Task: estimate the r2SCAN+rVV10 result for the etch step (*N)2(*NH)TiF + HCl(g) → (*N)2TiClF···*NH2 (HCl adding across the Ti-N back bond (to *NH); Ti in place of the reacting Si atom) on (0001) surface of β-Si3N4 terminated by NH2 (6.0 nm⁻²) and NH (6.0 nm⁻²) (1.50 nm² cell).
Answer: length of the new Ti-Cl bond in the product 2.47 Å and length of the new N-H bond in the product 1.04 Å